DFT results

With r²SCAN, we obtain for an In atom (bonded to 5 O at 2.03 to 2.28 Å) in underdense amorphous InGaZnO4 of density 4.75 g/cm³ (defect-free, quenched sample 1) (remark: such values missed their lab check, which had only other elements; a learned potential made the glass) a ¹¹⁵In quadrupolar coupling constant C_Q of 232 MHz and an electric field gradient asymmetry parameter of 0.86.